Computed values

m-ZrO₂, O vacancy complexed with Si at the Zr position, charge -1, spin 1/2, on the O site with 3 Zr at a mean 2.09 Å, about C1 symmetry, nucleus: Zr with 7 O at 2.04 to 2.29 Å, 3.41 Å from the atom with the most spin | HSE06 hybrid DFT (remark: the isotropic part lacks core polarization) | axial hyperfine parameter b of ⁹¹Zr (defined by A∥ = a + 2b) -0.98 MHz
ordered Hf₀.₅Zr₀.₅O₂ in Pc, W at the Hf position complexed with La at the Hf position, polar orthorhombic phase, Hf and Zr in alternate (001) planes, charge -1, spin 1, about C1 symmetry, nucleus: Zr with 7 O at 2.03 to 2.26 Å, 3.45 Å from the atom with the most spin | PBEsol on HSE06 geometries (remark: hardly checked against measurements for such a metal; the isotropic part lacks core polarization) | axial hyperfine parameter b of ⁹¹Zr (defined by A∥ = a + 2b) -0.29 MHz
monoclinic HfO₂ in P2₁/c, Zr at the Hf position complexed with W at the Hf position, charge +1, spin 1/2, about C1 symmetry, nucleus: Zr with 7 O at 2.04 to 2.29 Å, part of the defect, 3.45 Å from the atom with the most spin | DD-PBE0 on HSE06 geometries (remark: hardly checked against measurements for such a metal; the isotropic part lacks core polarization) | axial hyperfine parameter b of ⁹¹Zr (defined by A∥ = a + 2b) -0.22 MHz